At the PBE level, Ti2Si2N4SO (space group Cm) shows a mean distance from O to its 2 nearest neighbours of 1.662 Å and a mean distance from S to its 2 nearest neighbours of 2.261 Å.